Computed values

HfAg2Zn3 (P4/mmm, No. 123) was studied in DFT-r2SCAN, where its volume equals 16.2 Å³ per atom.